Computed values

CoSi2 (Fm-3m), Cr on Co's site / r²SCAN (remark: not checked against measurements; it's magnetic in only some functionals) / defect formation energy relative to the lowest-energy Cr site at the Co-rich limit where a native defect becomes spontaneous 2.38 eV / defect formation energy relative to the lowest-energy Cr site at the Si-rich limit where a native defect becomes spontaneous 1.44 eV / relative formation energy of Cr (most stable site = 0) at chemical potentials midway between the two limits 1.91 eV
scandium trialuminide (Pm-3m), Cr<sub>Sc</sub> defect / RPBE (remark: not checked against measurements) / defect formation energy relative to the lowest-energy Cr site at the Al-rich limit where a native defect becomes spontaneous 0.00 eV / defect formation energy relative to the lowest-energy Cr site at the Sc-rich limit where a native defect becomes spontaneous 1.78 eV / relative formation energy of Cr (most stable site = 0) at chemical potentials midway between the two limits 0.30 eV
TiSi2 (Fddd), Cr on Ti's site, with a the shortest axis and c the longest / r²SCAN (remark: not checked against measurements) / defect formation energy relative to the lowest-energy Cr site at the Ti-rich limit where a native defect becomes spontaneous 0.27 eV / defect formation energy relative to the lowest-energy Cr site at the Si-rich limit where a native defect becomes spontaneous 0.00 eV / relative formation energy of Cr (most stable site = 0) at chemical potentials midway between the two limits 0.00 eV